First-principles data

diamond(111):H, neutral As atom on C's site, 0.88 nm² surface cell
functional: r²SCAN+rVV10
remark: a carrier lies partly on the slab's underside; includes a rearrangement of the surface
q_Bader(As), first atomic layer: 1.00 e